gas-phase protonolysis MoOF4 + (CH3)2NNH2 → MoO(CH3N(CH3)NH)F3 + HF; ωB97X-D3(BJ); Mo-N distance (new bond in the first product): 1.97 Å; Mo-N Mayer bond order (new bond in the first product): 1.48; Hirshfeld charge on the Mo in the first product: 0.95 e; H-F distance (new bond in the second product): 0.93 Å; H-F Mayer bond order (new bond in the second product): 0.97